First-principles data

r2SCAN predicts that a Si vacancy with added 4 H near the interface of nitrided SiO2 on 4H-SiC(11-20) (2.2 Å into the 4H-SiC from interface 1) (remark: one site in one model; the defect moves or rebonds away from this site; not checked against measurements) has a binding energy (positive if bound) relative to 4 separate atoms of interstitial H 6.8 Å into the 4H-SiC (Fermi level at the VBM of 4H-SiC) of 8.80 eV.